Computed values

Q: What does r²SCAN+rVV10 give for HfO2:Eu (Pca2₁, 18.8% cation-site substitution, 4.69% of O sites vacant for charge balance) (σ = 0, single SQS configuration, Hf26Eu6O61) (remark: the polar phase is strongly distorted; a more distorted form of the stress-free polar phase is lower)?
A: The ECN of Eu is 6.7, the average bond distance of Eu to its bonded neighbors is 2.322 Å, the ECN of Hf is 6.4, the average bond distance of Hf to its bonded neighbors is 2.123 Å, the ECN of O is 3.3 and the average bond distance of O to its bonded neighbors is 2.146 Å.